C DB backed by three Si atoms near the interface of SiO2 with the polar faces of 4H-SiC, interface model 3, 0.7 Å into the 4H-SiC from interface 2, the C face, (000-1), of 4H-SiC against SiO2, total charge 0, reaction: C• + H2 → C-H + H
functional: r2SCAN + transition-state theory with a kT/h prefactor
remark: one path at one site in one model; the same calculation in HSE06 missed its lab check
log10 kf (kf in s⁻¹, ZPE-corrected) at 125 °C: 10.6
log10 kf (kf in s⁻¹, ZPE-corrected) at 400 °C: 11.8